First-principles data

crystal	symmetry	theory	volume [Å³ per atom]
AgTi3Se6	R-3	r²SCAN	22.3